At the PBEsol ΔSCF on r2SCAN geometries level, a substitutional C atom adjacent to the O interstitial (C_Ge–Oᵢ) in diamond-cubic Ge (at the measured lattice, charge 0, atom: Ge with 1 O at 1.77 Å, 1 C at 2.05 Å and 2 Ge at 2.49 Å, 1.8 Å from the defect) (remark: such values missed their lab check; one k-point can split like atoms by about 0.3 eV; it made Ge-O's shifts about four times too small) shows a core-level Ge 2p binding-energy shift (relative to the perfect crystal) of 0.47 eV.
At the scalar-relativistic Hartree-Fock level, an isolated Co⁰–Au⁰ atom pair (state: lowest found, energy reference: free atoms) (remark: not checked against measurements) shows an interaction energy (0.8 Å apart) of 439.3 eV, an interaction energy (0.9 Å apart) of 265.2 eV, an interaction energy (1 Å apart) of 166.4 eV, an interaction energy (1.1 Å apart) of 107.1 eV, an interaction energy (1.2 Å apart) of 70.43 eV and an interaction energy (1.3 Å apart) of 47.49 eV.
According to PBEsol on r2SCAN geometries, slip by 1/2[1-10] on (111) in GaSb in F-43m (in the shuffle set, with 2×10²⁰ free holes per cm³) (remark: not checked against measurements) has a unstable stacking fault energy (relaxed only along the normal) of 883 mJ/m².
At the B3LYP-D4/C-PCM level, the first transition state in the aqueous oxidation of the Si-Si bond of SiH3-SiH3 (a cluster model of silicon) by H2O2 with NH3 (3 further explicit waters, etchant at 1 mol/L, its parts already together, multistep oxidation; at this point: Si-O forms) shows a Si-Si distance (bond to the leaving group) of 2.352 Å, a magnitude of the imaginary frequency of 74 cm-1, a Si-O distance (forming bond) of 2.142 Å and an angle between the forming bond and the bond to the leaving group of 86 degrees.
At the hybrid DFT (HSE06) level, Ga on Zn's site next to a vacancy of In in InGaZnO4 in P2/m (Ga and Zn ordered in rows, charge -1, spin 1/2, on the In site with 6 O at a mean 2.19 Å, about Cs symmetry, nucleus: In with 6 O at 2.10 to 2.27 Å, 2.22 Å from the atom with the most spin, mean of 2 alike) (remark: the isotropic part lacks core polarization) shows a principal ¹¹⁵In hyperfine value (smallest in size) of -76.0 MHz, a principal ¹¹⁵In hyperfine value (middle in size) of -77.0 MHz and a principal ¹¹⁵In hyperfine value (largest in size) of -82.9 MHz.
At the CCSD(T)//PBE0-D3(BJ) level, the gas-phase reaction AlCl2(SMe) → AlCl2 + SMe (remark: not checked against measurements) shows a bond dissociation enthalpy at 298 K of 366.7 kJ/mol.
According to LC-ωPBE-D3(BJ)/SMD//B3LYP-D4, aqueous Si-O scission with OH⁻ as the etching species (Si(OH)₃-OSiH₃ cluster for SiO₂) (no further explicit waters, etchant at 1 mol/L, associative path) (remark: this method missed its lab check; with so few waters the separated reactants lie too high, so the etchant seems too reactive) has a Gibbs energy barrier at 25 °C (largest rise from the reactants or any minimum reached first) of 57.8 kJ/mol and a log10 of the Eyring rate per bond in s⁻¹ (25 °C, 1 mol/L of etchant) of 2.7.
According to RPBE//r2SCAN+rVV10, the reaction AsCl3(g) → AsCl2* + Cl* (dissociative adsorption) at two neighbouring rebonded atoms at a step's foot (bare Si and bare Si) on Si(001)-(2×1) with SB steps having rebonded edges and H passivation away from the reaction site (lateral cell area of 4.73 nm²) (remark: not checked against measurements) has an adsorption energy before reaction (negative if bound) of -0.49 eV and a reaction energy (from the separated reactants to the product) of -2.46 eV.
At the PBE0-D3(BJ) level, the gas-phase reaction BiH2(OEt) → BiH2(OH) + C2H4 (remark: not checked against measurements) shows a reaction enthalpy at 298 K of 74.8 kJ/mol and a reaction entropy at 298 K and 1 bar of 157 J/(mol K).
At the RPBE ΔSCF on r2SCAN+rVV10 geometries level, a C atom (bonded to 3 H and C; one of 4 alike) of intact adsorbed SiH3(NiPr2) on (2×2)-O/Ru(0001) (0.25 ML, hcp hollow) (adsorption density 0.99 nm⁻²) (remark: its lab check passed, but had no case like this; at best metastable, as a reacted form is lower; the hole is probably overscreened in this small cell) shows a core-level C 1s binding energy (from the Fermi level, calibrated to one measured line) of 284.45 eV.
According to rev-vdW-DF2 on r2SCAN+rVV10 geometries, the reaction Mg-O + HF → Mg-F + H-O of one molecule with one Mg-O bond in amorphous-phase MgSiO₃ (at one 3.05 Å bond picked as typical, with the attacked Mg bonded to 5 O, and the leaving O to 2 Si at angles of 77° and 149° to the bond) (remark: the same calculation in r2SCAN+rVV10 missed its lab check on reaction energies; a learned potential made the glass; other bonds change too; the search is unsure in glasses with a metal; the attacked bond doesn't fully break; counted from a lower form of the glass) has a reaction energy (from the free gas and the empty glass, negative if favourable) of 0.21 eV.
According to r2SCAN + Landauer transport, the fcc Cu/fcc Rh (110) interface (stack given from the bottom upwards, 9:8 matched surface cells, coherency strain up to 0.1%, azimuthal misorientation 19° between successive crystals' close-packed rows) (remark: this method missed its lab check; an idealized interface; it has moments that may be an artifact) has a specific resistance of 0.660 fΩ m², a mean electron reflection probability (incident from the lower Cu) of 34.6 %, a mean electron reflection probability (incident from the upper Rh) of 67.0 % and a Landauer conductance per area of 0.7691 ×10¹⁵ S/m².